{"compound": "initially bare TiN(100), then modified (added H: 16.8 per nm²)", "system": "recoil ejection of NH3 from the surface, kick along the outward normal to the group NH3 as a whole, which has 1 N-Ti bond to the surface and whose N lies 0.49 Å below the highest atom, 0.71 nm² cell at 0 K, one trajectory after a recoil of 1.636 eV", "method": "r2SCAN molecular dynamics", "remark": "may be off, as the trajectory didn't conserve energy well", "magnetic moment summed over the atomic spheres of the NH3 at 13.3 fs [μB]": 0.00, "magnetic moment summed over the atomic spheres of the NH3 at 28.3 fs [μB]": 0.00, "magnetic moment summed over the atomic spheres of the NH3 at 49.3 fs [μB]": 0.00, "magnetic moment summed over the atomic spheres of the NH3 at 76.3 fs [μB]": 0.00, "magnetic moment summed over the atomic spheres of the NH3 at 106.3 fs [μB]": 0.00}